Computed values

Compound; Symmetry; System; Method; Remark; Result
SrRhCoSi2; I-4m2; (100) surface, 8.0 Å film; HSE06 hybrid DFT; doubtful: it includes the strain energy of another functional's geometry; surface energy 1.55 J/m²
Al1 As5 In5 Sb1; P3m1; neutral As-site vacancy (site 1 of 5), simulation box of 36 atoms; r2SCAN meta-GGA; -; "mean outward shift of the defect site's first shell of neighbours -0.373 Å; largest shift of a host atom 0.404 Å"
Fe7 Nb6; R-3m; Hf atom occupying a Nb lattice site (8-fold site), 4.17% Hf-doped; DFT (PBEsol); -; "density of states within about 0.4 eV of the Fermi level 1.192 states/eV per atom; spin polarisation near the Fermi level -6.63 %; net spin moment of the cell 28.34 μB; largest spin moment on one atom 1.312 μB"
Mg4In3Ga; P4/mmm; (110) surface, 11.3 Å film; r2SCAN+rVV10; -; surface energy 0.82 J/m²
C3 Nb2 Zr1; Immm; neutral N in an interstitial position, 30 atoms per supercell, pure elements as reference; r2SCAN meta-GGA; -; formation energy 3.05 eV
Co4 Fe1; R-3m; -; r2SCAN meta-GGA; -; "density of states within about 0.2 eV of the Fermi level 0.720 states/eV per atom; spin polarisation near the Fermi level -65.45 %; largest spin moment on one atom 2.866 μB"
Ag1 Al1 Te2; Pmn2_1; -; SevenNet-0 (machine-learned potential); -; formation energy -0.31 eV per atom
InSbSSe2; P3m1; sheet, 1 layer; HSE06+D3(BJ); -; "calculated smallest direct gap 1.784 eV; hole mass (harmonic mean over directions) 0.386 m_e"
V3O7; Pmmn; neutral V vacancy (8-fold site), 40-atom cell; r2SCAN meta-GGA; -; "net spin moment of the cell 1 μB; largest spin moment on one atom 0.804 μB"
NaAlP2Se6; C2; -; DFT-LDA; -; mean electron effective mass 0.27 electron masses
Al1 Co1 U1; P-62m; (10-10) facet, 5.6 Å thick layer; PBEsol+SOC; doubtful: the reference from which the result counts may be unsound; surface energy 2.10 J/m²
Sb1 Se2; C2/m; two-dimensional crystal, thickness of 2 layers; r2SCAN+D3(BJ); -; cleavage energy 0.36 J/m²